Formula; Space group; Method; Result
tin vanadium telluride (SnV₄Te₈); F4̄3m; r2SCAN+rVV10; formation energy per atom -0.47 eV per atom
Th2S3-type Ti₂O₃; -; r2SCAN+U shifted to the HSE06 gap; "real part of the refractive index for E ∥ a at 589 nm 4.14; RI at 589 nm (along b) 4.55; nc(589 nm) 3.96"
intermetallic Sc₃Ir₂Ga₄; C2/m; r2SCAN; compression modulus 125 GPa
Ba2PdZn7; P-4m2; r2SCAN; "reflectance (λ = 450 nm) 60 %; reflectance (λ = 550 nm) 63 %; reflectance (λ = 633 nm) 70 %; reflectance (λ = 650 nm) 71 %"
Ti5Fe4Cu; P4/mmm; r2SCAN; "Ti 3d electron count per atom (filled states) 2.9; occupied Ti 3d band centre relative to EF -2.10 eV; Fe 3d electron count per atom (filled states) 6.9; occupied Fe 3d band centre relative to EF -1.91 eV; Cu 3d electron count per atom (filled states) 9.6; occupied Cu 3d band centre relative to EF -3.53 eV"
Ru2AsP3; Pm; r2SCAN; "P 3p electron count per atom (filled states) 3.3; VBM-referenced center of mass of the occupied P 3p partial DOS -3.81 eV"
intermetallic La₃Co₃Al; Cmcm; r2SCAN; "La 5d electron count per atom (filled states) 2.4; occupied La 5d band centre relative to EF -1.85 eV; La 4f electron count per atom (filled states) 0.2; occupied La 4f band centre relative to EF -1.34 eV; Co 3d electron count per atom (filled states) 7.8; occupied Co 3d band centre relative to EF -2.11 eV"
calcium iridium platinum germanide (CaIrPtGe₂); P4/nmm; r2SCAN; "CIE 1976 lightness 79; colour parameter a* -1; color parameter b* 5; colour coordinate C* (CIELAB) 5"